| compound | case | theory | remark | result |
|---|---|---|---|---|
| single gas-phase pair of neutral Ar and Mn atoms | ΔE = E_pair − ΣE_atom, lowest electronic state identified | scalar-relativistic PBE0 | not checked against measurements | V(r = 0.2 Å) 8611.8 eV; V(r = 0.25 Å) 5416.7 eV; V(r = 0.3 Å) 3548.9 eV; V(r = 0.35 Å) 2404.4 eV; V(r = 0.4 Å) 1672.7 eV; V(r = 0.45 Å) 1201.4 eV |
| an isolated pair of neutral Ar and Ni atoms | lowest electronic state found, relative to the separate atoms | scalar-relativistic LDA | not checked against measurements | V(r = 0.5 Å) 961.0 eV; V(r = 0.6 Å) 522.8 eV; V(r = 0.7 Å) 283.8 eV; V(r = 0.8 Å) 161.7 eV; V(r = 0.9 Å) 96.86 eV; V(r = 1 Å) 60.04 eV |
| single gas-phase pair of neutral Be and Mo atoms | ΔE = E_pair − ΣE_atom, lowest electronic state identified | scalar-relativistic MP2 | not checked against measurements | V(r = 0.1 Å) 11417.3 eV; V(r = 0.125 Å) 7863.7 eV; V(r = 0.15 Å) 5682.6 eV; V(r = 0.2 Å) 3318.6 eV; V(r = 0.25 Å) 2157.3 eV; V(r = 0.3 Å) 1472.2 eV |
| single gas-phase pair of neutral Ge and Nb atoms | ΔE = E_pair − ΣE_atom, lowest electronic state identified | scalar-relativistic MP2 | not checked against measurements | V(r = 0.9 Å) 231.2 eV; V(r = 1 Å) 148.6 eV; V(r = 1.1 Å) 96.11 eV; V(r = 1.2 Å) 61.98 eV; V(r = 1.3 Å) 39.45 eV; V(r = 1.4 Å) 24.59 eV |